Calculations on Ag3Nb4 (P6/mmm) with PET-OMat-S (machine-learned potential) yield a volume per atom of 18.1 A^3/atom.
With DFT-r2SCAN, we obtain for Al3FeMn2 (P4/mmm) a magnetization M of 0.77 μB/atom.
With DFT-r2SCAN, we obtain for a (0001) thin film of AuPt2 (≈14-Å-thick layer, film plane {111} in the underlying cubic frame, outermost Pt exchanged for Ni) (remark: doubtful: the cell isn't fully relaxed) a WF of 4.41 eV.
With r2SCAN-L, we obtain for Zn substituting for Al in TaIrAl2 (P4/mmm) (1 in 16) a DOS within ~0.4 eV of E_F of 0.252 states/eV per atom.